Computed values

the polar Ab Bc configuration of parallel bilayer BN (under 4 GPa of vertical compressive stress, atomic planes lettered upward, capitals mark anions) was studied in DFT-LDA (remark: not checked against measurements), where its valence-band maximum (VBM) vs. vacuum above the slab equals -5.914 eV and its conduction band edge with respect to the vacuum level above the slab equals -1.692 eV. an antiparallel bilayer of boron phosphide on MoS2 in AbA Ba stacking (sites lettered from the bottom, anions in capitals, strained to a common lattice) was studied in rev-vdW-DF2 with spin-orbit coupling (remark: not checked against measurements), where its VBM at K relative to the vacuum level above equals -5.292 eV, its VBM weight on layer 1 from the bottom equals 2 %, its VBM weight on layer 2 from the bottom equals 98 %, its K-point conduction-band minimum (CBM) measured from the upper-surface vacuum level equals -4.382 eV, its wavefunction weight on layer 1 from the bottom at the conduction band edge Ec equals 66 % and its wavefunction weight on layer 2 from the bottom at the conduction band edge Ec equals 34 %. Within optB86b-vdW, the AbA BcB AbA CaC AcA polytype of 5-layer WS₂ (atomic planes listed from the bottom, A/B/C for anions and a/b/c for cations) (remark: not checked against measurements) is found to have a valence-band maximum (VBM) vs. vacuum above the slab of -5.261 eV and a conduction band edge with respect to the vacuum level above the slab of -4.184 eV. Within rev-vdW-DF2, monolayer H-WTe2 on a polar monolayer of α-In2Se3 (2×2 on √3×√3 cells, rotated by 30°, the polar layer strained to fit, the polar layer's dipole away from H-WTe2, which lies on its sixfold side) (remark: not checked against measurements; rough, as the gap is nearly or fully closed) is found to have a valence-band maximum (VBM) vs. vacuum above the slab of -4.920 eV and a conduction band edge with respect to the vacuum level above the slab of -5.082 eV. Within optB86b-vdW, a 4-layer stack of MoS2 in AbA BcB CbC BaB stacking (sites lettered from the bottom, anions in capitals) (remark: not checked against measurements) is found to have a valence-band maximum (VBM) vs. vacuum above the slab of -5.587 eV and a conduction band edge with respect to the vacuum level above the slab of -4.572 eV. Within HSE06 on r2SCAN+rVV10 geometries, two-layer InSe in parallel orientation (lower layer AbbA, upper layer BccB) (under 2 GPa of vertical compressive stress, atomic planes lettered upward, capitals mark anions) (remark: not checked against measurements) is found to have an energy of the top of the valence band measured from the vacuum level on the upper side, at 0.19 of the distance from Γ to K of -6.015 eV, a VBM weight on layer 1 from the bottom of 51 %, a VBM weight on layer 2 from the bottom of 49 %, a vacuum-aligned CBM at the Gamma point (top-side vacuum reference) of -4.282 eV, a wavefunction weight on layer 1 from the bottom at the conduction band edge Ec of 47 % and a wavefunction weight on layer 2 from the bottom at the conduction band edge Ec of 53 %. Within rev-vdW-DF2, monolayer PtS2 on a polar monolayer of α-In2Se3 (2×2 on √3×√3 cells, rotated by 30°, the polar layer strained to fit, the polar layer's dipole away from PtS2, which lies on its sixfold side) (remark: not checked against measurements) is found to have a valence-band maximum (VBM) vs. vacuum above the slab of -6.360 eV and a conduction band edge with respect to the vacuum level above the slab of -5.776 eV. Within HSE06 on r2SCAN+rVV10 geometries, a 5-layer stack of WSe2 in AbA CaC AcA CaC AcA stacking (atomic planes listed from the bottom, A/B/C for anions and a/b/c for cations) (remark: not checked against measurements) is found to have a VBM at Γ relative to the vacuum level above of -5.242 eV, a VBM weight on layer 1 from the bottom of 7 %, a VBM weight on layer 2 from the bottom of 28 %, a VBM weight on layer 3 from the bottom of 36 %, a VBM weight on layer 4 from the bottom of 24 % and a VBM weight on layer 5 from the bottom of 5 %. a stack of MoSe2, MoSe2 and WSe2 (bottom to top) in AbA BcB CaC stacking (sites lettered from the bottom, anions in capitals, strained to a common lattice) was studied in rev-vdW-DF2 with spin-orbit coupling (remark: not checked against measurements), where its VBM at K relative to the vacuum level above equals -5.083 eV, its VBM weight on layer 1 from the bottom equals 0.00 %, its VBM weight on layer 2 from the bottom equals 1 %, its VBM weight on layer 3 from the bottom equals 99 %, its CB edge position (0.56 of the way from the zone centre to K) vs. top vacuum level equals -4.251 eV and its wavefunction weight on layer 1 from the bottom at the conduction band edge Ec equals 46 %. antiparallel bilayer ZrSe₂ with AbC AcB stacking (under 2 GPa of vertical compressive stress, atomic planes lettered upward, capitals mark anions) was studied in DFT-LDA (remark: not checked against measurements; rough, as the gap is nearly or fully closed), where its valence-band maximum (VBM) vs. vacuum above the slab equals -5.545 eV and its conduction band edge with respect to the vacuum level above the slab equals -5.401 eV. a stack of α-In2Se3-type Ga2Se3 (fourfold side up), α-In2Se3-type Ga2Se3 (fourfold side up) and α-In2Se3-type Ga2Se3 (fourfold side down) (bottom to top) in AcBbA BaCcB CaAbC stacking (sites lettered from the bottom, anions in capitals) was studied in HSE06 on r2SCAN+rVV10 geometries (remark: not checked against measurements), where its top of the valence band at 0.32 of the distance from Γ to M referred to the vacuum level above equals -5.344 eV, its VBM weight on layer 1 from the bottom equals 100 %, its VBM weight on layer 2 from the bottom equals 0.00 %, its VBM weight on layer 3 from the bottom equals 0.00 %, its vacuum-aligned CBM at the Gamma point (top-side vacuum reference) equals -4.951 eV and its wavefunction weight on layer 1 from the bottom at the conduction band edge Ec equals 2 %. bilayer α-In₂Se₃ with AbBcA BaCcB stacking (tetrahedral sides facing away from each other) (under 1 GPa of vertical compressive stress, atomic planes lettered upward, capitals mark anions) was studied in HSE06 on r2SCAN+rVV10 geometries (remark: not checked against measurements; a layer's own planes slip at some shifts, so it may keep its form only by symmetry), where its energy of the top of the valence band measured from the vacuum level on the upper side, at 0.38 of the distance from Γ to K equals -5.443 eV, its VBM weight on layer 1 from the bottom equals 51 %, its VBM weight on layer 2 from the bottom equals 49 %, its vacuum-aligned CBM at the Gamma point (top-side vacuum reference) equals -4.122 eV, its wavefunction weight on layer 1 from the bottom at the conduction band edge Ec equals 49 % and its wavefunction weight on layer 2 from the bottom at the conduction band edge Ec equals 51 %. Within HSE06 on r2SCAN+rVV10 geometries, a stack of MoS2, WS2 and WS2 (bottom to top) in AbA BcB AbA stacking (stacking sequence read from the bottom up, capital letters denote anions, lattice-matched by strain) (remark: not checked against measurements) is found to have a VBM at Γ relative to the vacuum level above of -5.602 eV, a VBM weight on layer 1 from the bottom of 13 %, a VBM weight on layer 2 from the bottom of 62 %, a VBM weight on layer 3 from the bottom of 25 %, a K-point conduction-band minimum (CBM) measured from the upper-surface vacuum level of -4.200 eV and a wavefunction weight on layer 1 from the bottom at the conduction band edge Ec of 100 %. Within rev-vdW-DF2 with spin-orbit coupling, antiparallel bilayer SnS₂ with AbC AcB stacking (εxx = εyy = +2%, atomic planes listed from the bottom, A/B/C for anions and a/b/c for cations) (remark: not checked against measurements) is found to have an energy of the top of the valence band measured from the vacuum level on the upper side, at 0.43 of the distance from Γ to K of -6.900 eV, a VBM weight on layer 1 from the bottom of 50 %, a VBM weight on layer 2 from the bottom of 50 %, a CBM energy at the M point referenced to the top-surface vacuum level of -5.626 eV, a wavefunction weight on layer 1 from the bottom at the conduction band edge Ec of 33 % and a wavefunction weight on layer 2 from the bottom at the conduction band edge Ec of 67 %. Within DFT-LDA, the NbOI₂-type NbOCl₂ monolayer (polar input structure, geometry optimized) (remark: not checked against measurements) is found to have a valence-band maximum (VBM) vs. vacuum above the slab of -6.114 eV and a conduction band edge with respect to the vacuum level above the slab of -5.471 eV. a 3-layer GaSe slab with the stacking sequence AbbA BccB CaaC (atomic planes listed from the bottom, A/B/C for anions and a/b/c for cations) was studied in rev-vdW-DF2 with spin-orbit coupling (remark: not checked against measurements), where its energy of the top of the valence band measured from the vacuum level on the upper side, at 0.11 of the distance from Γ to K equals -5.511 eV, its VBM weight on layer 1 from the bottom equals 24 %, its VBM weight on layer 2 from the bottom equals 48 %, its VBM weight on layer 3 from the bottom equals 28 %, its vacuum-aligned CBM at the Gamma point (top-side vacuum reference) equals -4.384 eV and its wavefunction weight on layer 1 from the bottom at the conduction band edge Ec equals 32 %. the AbC BcA stacking configuration of the parallel PtSe₂-on-SnS₂ bilayer (stacking sequence read from the bottom up, capital letters denote anions, lattice-matched by strain) was studied in DFT-LDA (remark: not checked against measurements), where its valence-band maximum (VBM) vs. vacuum above the slab equals -5.756 eV and its conduction band edge with respect to the vacuum level above the slab equals -5.384 eV. Within rev-vdW-DF2 with spin-orbit coupling, a 4-layer stack of H-MoTe2 in AbA CaC AcA CbC stacking (atomic planes listed from the bottom, A/B/C for anions and a/b/c for cations) (remark: not checked against measurements) is found to have a VBM at K relative to the vacuum level above of -4.956 eV, a VBM weight on layer 1 from the bottom of 49 %, a VBM weight on layer 2 from the bottom of 1 %, a VBM weight on layer 3 from the bottom of 1 %, a VBM weight on layer 4 from the bottom of 49 % and a CB edge position (0.60 of the way from the zone centre to K) vs. top vacuum level of -4.189 eV. Janus MoSSe (S-Mo-Se from bottom to top) on monolayer MoSe₂ with AbA CaC stacking (stacking sequence read from the bottom up, capital letters denote anions, lattice-matched by strain) was studied in r2SCAN+rVV10 (remark: not checked against measurements), where its VBM at Γ relative to the vacuum level above equals -4.797 eV, its VBM weight on layer 1 from the bottom equals 60 %, its VBM weight on layer 2 from the bottom equals 40 %, its K-point conduction-band minimum (CBM) measured from the upper-surface vacuum level equals -3.991 eV, its wavefunction weight on layer 1 from the bottom at the conduction band edge Ec equals 0.00 % and its wavefunction weight on layer 2 from the bottom at the conduction band edge Ec equals 100 %. a 5-layer stack of GaS in AbbA BccB CaaC AbbA BccB stacking (atomic planes listed from the bottom, A/B/C for anions and a/b/c for cations) was studied in rev-vdW-DF2 (remark: not checked against measurements), where its valence-band maximum (VBM) vs. vacuum above the slab equals -5.904 eV and its conduction band edge with respect to the vacuum level above the slab equals -4.222 eV. Within HSE06 on r2SCAN+rVV10 geometries, few-layer MoSe₂ (N = 3, stacking order AbA BcB CbC) (atomic planes listed from the bottom, A/B/C for anions and a/b/c for cations) (remark: not checked against measurements) is found to have a VBM at Γ relative to the vacuum level above of -5.494 eV, a VBM weight on layer 1 from the bottom of 18 %, a VBM weight on layer 2 from the bottom of 60 %, a VBM weight on layer 3 from the bottom of 22 %, a CB edge position (0.56 of the way from the zone centre to K) vs. top vacuum level of -3.878 eV and a wavefunction weight on layer 1 from the bottom at the conduction band edge Ec of 28 %. Within rev-vdW-DF2, an antiparallel ZrS₂/GaSe heterobilayer with AbbA BaC stacking (ZrS₂ on top) (stacking sequence read from the bottom up, capital letters denote anions, lattice-matched by strain) (remark: not checked against measurements) is found to have a valence-band maximum (VBM) vs. vacuum above the slab of -6.050 eV and a conduction band edge with respect to the vacuum level above the slab of -5.419 eV. Within r2SCAN+rVV10, a bilayer of WSSe (S-W-Se from the bottom) on WSSe (Se-W-S from the bottom) in AbA BaB stacking (atomic planes listed from the bottom, A/B/C for anions and a/b/c for cations) (remark: not checked against measurements) is found to have a VBM at Γ relative to the vacuum level above of -4.778 eV, a VBM weight on layer 1 from the bottom of 50 %, a VBM weight on layer 2 from the bottom of 50 %, a K-point conduction-band minimum (CBM) measured from the upper-surface vacuum level of -3.464 eV, a wavefunction weight on layer 1 from the bottom at the conduction band edge Ec of 50 % and a wavefunction weight on layer 2 from the bottom at the conduction band edge Ec of 50 %. a stack of α-In2Se3-type In2S3 (fourfold side down), α-In2Se3-type In2S3 (fourfold side up) and α-In2Se3-type In2S3 (fourfold side down) (bottom to top) in AbBcA BaCcB CaAbC stacking (sites lettered from the bottom, anions in capitals) was studied in rev-vdW-DF2 (remark: not checked against measurements), where its valence-band maximum (VBM) vs. vacuum above the slab equals -7.066 eV and its conduction band edge with respect to the vacuum level above the slab equals -6.310 eV. a 180°-twisted heterobilayer of PtSe₂ atop HfS₂ with the stacking sequence AbC BaC (stacking sequence read from the bottom up, capital letters denote anions, lattice-matched by strain) was studied in DFT-LDA (remark: not checked against measurements), where its valence-band maximum (VBM) vs. vacuum above the slab equals -5.791 eV and its conduction band edge with respect to the vacuum level above the slab equals -5.516 eV. a bilayer of H-WSTe (S-W-Te from the bottom) on WSe2 in AbA BcB stacking (stacking sequence read from the bottom up, capital letters denote anions, lattice-matched by strain) was studied in HSE06 on r2SCAN+rVV10 geometries (remark: not checked against measurements), where its VBM at Γ relative to the vacuum level above equals -3.928 eV, its VBM weight on layer 1 from the bottom equals 59 %, its VBM weight on layer 2 from the bottom equals 41 %, its CB edge position (0.56 of the way from the zone centre to K) vs. top vacuum level equals -2.849 eV, its wavefunction weight on layer 1 from the bottom at the conduction band edge Ec equals 3 % and its wavefunction weight on layer 2 from the bottom at the conduction band edge Ec equals 97 %. a one-monolayer-thick SnS nanosheet adopting the SnS structure type (polar input structure, geometry optimized) was studied in r2SCAN meta-GGA (remark: not checked against measurements), where its valence-band maximum (VBM) vs. vacuum above the slab equals -5.013 eV and its conduction band edge with respect to the vacuum level above the slab equals -3.099 eV. the SnS-type GeSe monolayer (biaxially strained by -2%, initialized in a polar state and then relaxed) was studied in r2SCAN+rVV10 (remark: not checked against measurements), where its valence band maximum relative to the vacuum above (at 0.80 of the way from Γ to X) equals -4.666 eV and its CB edge position (0.80 of the way from the zone centre to Y) vs. top vacuum level equals -3.445 eV. a two-dimensional CuInP₂S₆ monolayer of the CuInP₂S₆ type (initially polar structure relaxed under -2% biaxial strain, P pointing up) was studied in r2SCAN meta-GGA (remark: not checked against measurements), where its valence-band maximum (VBM) vs. vacuum above the slab equals -5.875 eV and its conduction band edge with respect to the vacuum level above the slab equals -3.667 eV. Within r2SCAN+rVV10, antiparallel bilayer HfS₂ with AbC AcB stacking (εxx = εyy = +2%, atomic planes listed from the bottom, A/B/C for anions and a/b/c for cations) (remark: not checked against measurements) is found to have a VBM at Γ relative to the vacuum level above of -6.834 eV, a VBM weight on layer 1 from the bottom of 57 %, a VBM weight on layer 2 from the bottom of 43 %, a CBM energy at the M point referenced to the top-surface vacuum level of -5.034 eV, a wavefunction weight on layer 1 from the bottom at the conduction band edge Ec of 38 % and a wavefunction weight on layer 2 from the bottom at the conduction band edge Ec of 62 %. a parallel heterobilayer of SnSe₂ on GaSe with AbbA BcA stacking (stacking sequence read from the bottom up, capital letters denote anions, lattice-matched by strain) was studied in HSE06 on r2SCAN+rVV10 geometries (remark: not checked against measurements), where its energy of the top of the valence band measured from the vacuum level on the upper side, at 0.21 of the distance from Γ to K equals -6.203 eV, its VBM weight on layer 1 from the bottom equals 86 %, its VBM weight on layer 2 from the bottom equals 14 %, its CBM energy at the M point referenced to the top-surface vacuum level equals -5.018 eV, its wavefunction weight on layer 1 from the bottom at the conduction band edge Ec equals 3 % and its wavefunction weight on layer 2 from the bottom at the conduction band edge Ec equals 97 %. antiparallel bilayer PtS₂ with AbC AcB stacking (under 4 GPa of vertical compressive stress, atomic planes lettered upward, capitals mark anions) was studied in optB86b-vdW (remark: not checked against measurements), where its valence-band maximum (VBM) vs. vacuum above the slab equals -5.704 eV and its conduction band edge with respect to the vacuum level above the slab equals -4.831 eV.